DFT results

DFT-r2SCAN run on CsZnP3O9 [R3] finished: distance to the next valence band = 0.00 eV
DFT-r2SCAN run on CsTl [No. 70] finished: distance to the next valence band = 0.00 eV
DFT-r2SCAN run on Ti9SnO20 [C2/m] finished: distance to the next valence band = 0.50 eV
r2SCAN+rVV10 run on TaHTe2 [No. 160] finished: distance to the next valence band = 0.00 eV
DFT-r2SCAN run on NaScS2 [No. 166] finished: distance to the next valence band = 0.00 eV
r2SCAN+rVV10 run on NaInGeS4 [No. 63] finished: distance to the next valence band = 0.03 eV
DFT-r2SCAN run on Ca5MgS6 [No. 12] finished: distance to the next valence band = 0.00 eV
DFT-r2SCAN run on La3NbO4Se2F2 [No. 62] finished: distance to the next valence band = 0.00 eV
DFT-r2SCAN run on Li4CuH5 [No. 166] finished: distance to the next valence band = 1.29 eV
DFT-r2SCAN run on RaThN2 [No. 194] finished: distance to the next valence band = 0.44 eV
r2SCAN+rVV10 run on LaPtI [No. 164] finished: distance to the next valence band = 0.89 eV
r2SCAN+rVV10 run on bismuth sulfide [No. 12] finished: distance to the next valence band = 0.29 eV
r2SCAN+rVV10 run on TlPmGeS4 [P21/m] finished: distance to the next valence band = 0.00 eV
r2SCAN+rVV10 run on C5H4ClNO2 [No. 14] finished: distance to the next valence band = 0.00 eV
r2SCAN+rVV10 run on CsYGe2Cl8 [P-1] finished: distance to the next valence band = 0.01 eV
r2SCAN+rVV10 run on Ca5GeSb2 [No. 62] finished: distance to the next valence band = 0.12 eV
r2SCAN+rVV10 run on tribarium diantimonide [No. 164] finished: distance to the next valence band = 0.94 eV
DFT-r2SCAN run on Rb2CuAgH4 [No. 70] finished: distance to the next valence band = 0.00 eV
r2SCAN+rVV10 run on Zn3In2Te6 [No. 146] finished: distance to the next valence band = 0.00 eV
DFT-r2SCAN run on CsGa(SeO4)2 [No. 12] finished: distance to the next valence band = 0.12 eV
DFT-r2SCAN run on Al3O4F [No. 9] finished: distance to the next valence band = 0.04 eV
DFT-r2SCAN run on Na3Si3N5 [No. 2] finished: distance to the next valence band = 0.18 eV
r2SCAN+rVV10 run on KAuPSeS2 [No. 12] finished: distance to the next valence band = 0.16 eV
DFT-r2SCAN run on CsTl2F7 [No. 65] finished: distance to the next valence band = 0.00 eV